1. Bi₂AsTe in R3̄m: isotropic Eliashberg theory in PBEsol, with spin-orbit coupling superconducting critical temperature Tc (isotropic Migdal–Eliashberg, SOC included) 3.9 K
2. Zr₆ZnBi₂ in P6̄2m: isotropic Eliashberg theory in PBEsol, with spin-orbit coupling superconducting critical temperature Tc (isotropic Migdal–Eliashberg, SOC included) 0.0 K